Simulation summary

C impurity in the bcc-W Σ3(110) twist GB, one solute atom per 0.85 nm²
functional: r2SCAN meta-GGA
remark: not checked against measurements
free-surface segregation energy from an interstitial site in bulk W (negative if bound) (solute left where the cleavage finds it): -2.38 eV